compound & space group & case & functional & mean B–O distance (defect B to 2 O neighbours) [Å] & C-O bond distance at the defect site [Å] & total spin magnetic moment [μB] \\
\hline
α-quartz SiO2 & P3221 & B on Si's site next to C on O's site, charge 0, C1 symmetry & r²SCAN & 1.359 & 1.402 & 1 \\